First-principles data

* calcium lanthanum oxide CaLa2O4 (space group Fd-3m): MS0 mean atomic volume 18.6 Å^3/atom
* Ti-Ru-Au compound Ti3Ru2Au (space group P4/mmm): r²SCAN+SOC mean atomic volume 15.3 Å^3/atom
* VMo2TaS8 (space group Pmm2), +4.5% shear strain between [010] and [100]: rVV10 density of states within about 0.4 eV of the Fermi energy 0.547 states/eV per atom, strain energy 1.006 meV per atom, shear component of the stress tensor 0.322 GPa
* RuIrGa2 (space group Fm-3m): vdW-DF-C09 (remark: doubtful) mean carrier speed at the Fermi energy 7.138 10⁵ m/s